First-principles data

crystal  symmetry  theory  remark  highest zone-center phonon [cm⁻¹]
Mg2CdSe2Te  Cmc2_1, No. 36  GGA-PBEsol  without LO-TO splitting  285